According to LAK on r2SCAN geometries, an In atom (bonded to 6 O at 2.12 to 2.26 Å) in a-InZnO (In:Zn = 1:1) (sample 6, generated by quenching, no defect introduced) (remark: such values missed their lab check, which had only other elements; a learned potential made the glass) has a quadrupole coupling constant C_Q of ¹¹⁵In of -61 MHz. At the HSE06 level, Cl in an interstitial position (Cl(i)) in rhombohedral LaAlO3 (remark: a lower state may be missing; the guest may have taken a host atom's site; this method missed its lab check) shows a lower end of the stable charge-state range of -1 e. At the LAK on r2SCAN geometries level, an O atom (bonded to 1 In, 2 Ga and 1 Zn; 2.86 Å from the defect) at interstitial H (charge -1; as a hydroxyl; nearest metals Ga at 2.5 Å, Zn at 2.7 Å, Ga at 2.8 Å, Zn at 2.9 Å and In at 2.9 Å) in amorphous phase of In-Ga-Zn-O with 1:3:6 cation stoichiometry (remark: such values missed their lab check; a learned potential made the glass; metals trap two of the electrons, and in HSE06 such forms are almost never as stable as charge +1; includes a lasting rearrangement of the glass) shows a NQCC C_Q for ¹⁷O of -1.36 MHz. According to rev-vdW-DF2//r2SCAN+rVV10, the removal of one surface atom as TiF4(g) on fluorinated anatase TiO2(101), with 5.2 terminal F and 5.2 bridging F per nm², after adsorbing 3.4 HF per nm² (A = 1.16 nm² per surface cell) (remark: not checked against measurements; a rebuilt layer, which a real surface needn't reach; an upper bound) has an energy of removal at the most favourable site found, using surface ligands where any are needed of 2.39 eV. According to PBEsol, GaN (gallium nitride) [F-43m, no. 216] (shear plane (111), shear direction [11-2], remaining stresses zero) has a shear force per unit deformed area at 42% shear strain of 15.8 GPa, a shear force per unit deformed area at 45.5% shear strain of 16.1 GPa, a shear force per unit deformed area at 49% shear strain of 16.0 GPa and a shear force per unit deformed area at 52.5% shear strain of 14.6 GPa. At the r2SCAN with semicore states level, a Ga atom (bonded to 4 O at 1.85 to 1.90 Å) in amorphous phase of In-Ga-Zn-O with 1:1:4 cation stoichiometry (sample 5, generated by quenching, no defect introduced) (remark: such values missed their lab check; a learned potential made the glass; the sign means little, as η is near 1) shows a ⁷¹Ga QCC (C_Q) of -11.8 MHz. According to HISS, a non-defective Si-O bond near the SiO2-on-Si0.75Ge0.25(001) interface (Si0.75Ge0.25 strained to Si) (0.8 Å into the amorphous SiO2 from interface 1, total charge 0, reaction: Si-O + H2O → Si-OH + H-O) (remark: one path at one site in one model; the bonds that change differ from those named; not checked against measurements) has an activation energy of the forward reaction of 2.18 eV, an activation energy for the reverse reaction, Ea,r of 0.51 eV and an energy difference between final and initial states, E_f − Ei of 1.67 eV. At the HISS level, Ti replacing Si (Ti(Si)) in sinoite (Si2N2O) (total spin moment of 2 μB in the -2 charge state and 1 μB in the -3 charge state, with a metastable structure in the -2 charge state) (remark: one charge is never the lowest (negative U); this method missed its lab check) shows an E(-2/-3) - E_VBM of 4.46 eV and an E_CBM - E(-2/-3) of 2.97 eV.